Simulation summary

rev-vdW-DF2//r2SCAN+rVV10 run on amorphous-phase SiO2, θ(F) = 4.1 nm⁻², reaction Si* + F* + HCOOH(g) → Si(HCOO)* + HF(g) at a top Si atom (originally bonded to 3 O and 1 F), periodic surface cell, 1.45 nm² in area (remark: not checked against measurements; a state may be metastable; one patch of a glass that a learned potential made) finished: ΔE_rxn for the ligand-uptake step = 0.55 eV
transition-state theory on HSE06-D3(BJ)//r2SCAN+rVV10 run on otherwise uncovered silicon (001) surface with 2×1 periodicity, reaction CH3* + H* → CH4(g) (recombinative desorption) at the two atoms of one dimer (Si-CH3 and Ge-H), slab model with a 2.36 nm² lateral cell (remark: r2SCAN+rVV10 missed its lab check on barriers; a higher saddle may lie on the way; other bonds change too; the surface rearranged as it relaxed) finished: log10 k (k in s⁻¹) at 400 °C = -3.5, log10 k (k in s⁻¹) at 600 °C = 0.4, log10 k (k in s⁻¹) at 800 °C = 2.9, log10 k (k in s⁻¹) at 1000 °C = 4.6
DFT (r2SCAN) run on amorphous InGaZnO4 quenched at 3 K/ps, O atom (bonded to 2 In, 1 Ga and 1 Zn at 1.85 to 2.29 Å), pristine, quenched model 2 (remark: such values missed their lab check; a learned potential made the glass) finished: C_Q(¹⁷O) = 4.40 MHz, asymmetry parameter of the nuclear quadrupole interaction = 0.54
DFT (PBEsol) run on clean, 2×1-reconstructed (001) face of silicon, band of the antisymmetric Ge-H stretch of GeH3 bonded to Ge (2 modes per cell) at the reacting site after the step GeH4(g) → GeH3* + H* (at neighbouring atoms of two dimers in one row (bare Ge and bare Ge)), computational cell 2.4 nm² in area (remark: not checked against measurements; the product may have lower forms; rough, from few k-points) finished: sum of the two in-plane components of the infrared intensity per cell = 230 km/mol